Computed values

Fe-Pd compound Fe3Pd (Fm-3m), interstitial F
functional: r2SCAN
change in cell volume induced by one extra fluorine atom: 14.2 Å3
change in total magnetization of the cell upon insertion of one F atom: -0.01 Bohr magnetons

hafnium zirconium nitride HfZr2N4 (Cmcm), interstitial F
functional: r2SCAN
change in cell volume induced by one extra fluorine atom: 13.5 Å3
change in total magnetization of the cell upon insertion of one F atom: 0.00 Bohr magnetons

NbAsTe (Immm), interstitial F
functional: r2SCAN
change in cell volume induced by one extra fluorine atom: 12.8 Å3
change in total magnetization of the cell upon insertion of one F atom: 0.00 Bohr magnetons

Sr-Cu-Al compound Sr2CuAl7 (P-4m2), interstitial F
functional: r2SCAN
change in cell volume induced by one extra fluorine atom: 14.7 Å3
change in total magnetization of the cell upon insertion of one F atom: 0.00 Bohr magnetons